Simulation summary

Compound	Space group	experiment	Functional	Remark	Incompressibility [GPa]
Cd$_{6}$S$_{3}$SeTe$_{2}$	P3m1	-	PET-OMAD-S (machine-learned potential)	-	50
MgAuF$_{4}$ (magnesium gold fluoride)	P2$_{1}$/c	-	SevenNet-l3i5 (machine-learned potential)	-	65
Ti$_{2}$N$_{2}$O	Cmc2$_{1}$	-	DFT (PBEsol)	-	103
LuWO4	Cmmm	-	r2SCAN meta-GGA	-	207
Mg2CoZnCu2	C2/m	-	HSE06 hybrid DFT	-	97
CaCuAl intermetallic	I4/mmm	-	DFT (PBEsol)	-	52
CaPtZn$_{2}$ intermetallic	P4/mmm	-	optPBE-vdW	-	66
ordered Ta$_{0.4}$Nb$_{0.6}$	Fmmm	-	MACE-MPA-0 (machine-learned potential)	-	177
SrLaBiS (strontium lanthanum bismuth sulfide)	R3m	-	SevenNet-0 (machine-learned potential)	-	46
Cd$_{2}$Pt$_{3}$Si (cadmium platinum silicide)	R$\bar{3}$m	-	HSE06 hybrid DFT	-	171
NbRuSi	P-6m2	-	PET-OMAD-S (machine-learned potential)	-	228
scandium orthoaluminate	R$\bar{3}$	ScAlO3 (orthorhombic perovskite, Pnma): bulk modulus = 232 GPa (298 K)	DFT (PBEsol)	-	209
FeNi$_{7}$ intermetallic	Fm$\bar{3}$m	-	EAM (force field)	-	171
Hf$_{4}$InB$_{2}$P	P$\bar{6}$m2	-	DFT (PBEsol)	-	127
Rb$_{3}$K$_{2}$AgBiSb	R3m	-	PET-OMAD-S+D3(BJ) (machine-learned potential)	-	17
Y2AlGaO4S2	I4mm	-	BEEF-vdW	-	108
Sc$_{4}$As$_{3}$Se	Pm$\bar{3}$m	-	DFT-LDA	-	101
Ti$_{2}$Zn$_{3}$Ga intermetallic	Pmm2	-	DFT (PBEsol)	-	122
SrAg$_{2}$GaIn intermetallic	Imm2	-	PET-OMAD-S (machine-learned potential)	doubtful: it relaxed to a cell whose proportions differ from the given one's by over 8%	55
CsPN$_{2}$	Fd$\bar{3}$m	-	PET-OMat-S (machine-learned potential)	-	167
Ba$_{2}$AgAs (barium silver arsenide)	Fm$\bar{3}$m	-	DFT (PBEsol)	-	37
MgHfCu$_{2}$ intermetallic	P4/mmm	-	DFT (PBEsol)	-	89
Mg$_{2}$CuInSe$_{4}$ (magnesium copper indium selenide)	I$\bar{4}$2m	-	DFT (PBEsol)	-	54
YPd$_{5}$Sn intermetallic	P4/mmm	-	DFT (PBEsol)	-	143